When Li2SnS2O [P1] is calculated with DFT (PBEsol), the harmonic mean of the directional hole effective masses is 1.150 m0 and the mixing energy relative to Li2SnO3 and Li2SnS3 in the Cmc21 structure is 23.85 meV atom⁻¹.
When substitutional cadmium on the antimony site (Cd_{Sb}) in a sheet of Bi4Sb2SeTe8 (1 in 4) is calculated with DFT-LDA (remark: doubtful), the WF is 5.40 eV.
We ran SevenNet-l3i5 (machine-learned potential) on KAgCl3 [C2/c] (remark: doubtful: it relaxed to a cell whose proportions differ from the given one's by over 8%) and found that its average volume per atom is 32.3 Å³ per atom.
We ran DFT (r2SCAN) on Yb3GdCu8 [P-4m2] and found that its average volume per atom is 16.2 Å³ per atom.
When substitutional platinum on the silver site (Pt_{Ag}) in Ag2CdSiSe4 [I-42m] (1 in 8) is calculated with r2SCANh, the theoretical electronic gap between occupied and empty levels is 0.000 eV.
We ran DFT (r2SCAN) on substitutional silver on the copper site (Ag_{Cu}) (site 1 of 2) in ordered CuIn0.5Al0.5O2 [Pmma] (1 in 8) and found that its lattice parameter a is 11.54 Å, its cell length b is 3.052 Å, its unit cell dimension c is 5.409 Å, its doped-site bond distance d_avg, averaged over the 2 nearest neighbours is 2.031 Å and its ΔV/V (per-atom volumes) is 0.919 %.
When substitutional indium on the ruthenium site (In_{Ru}) in SrRu2O6 [P-31m] (16.7% In) is calculated with PBEsol+SOC (remark: doubtful: the moment doesn't fit the electron count, so bands are partly filled on this k-mesh), the M_tot per cell is 0.761 μ_B, the maximum spin magnetic moment on a single atom is 0.214 μ_B and the maximum on-site orbital magnetic moment (absolute value) is 0.003 μ_B.
When a neutral selenium-site vacancy (V_{Se}) (site 5 of 5) in MgZn5SSe5 [Cm] (36-atom cell, from the pure elements) is calculated with MS-PBEl (remark: doubtful: it includes the strain energy of another functional's geometry), the E_form is 3.48 eV.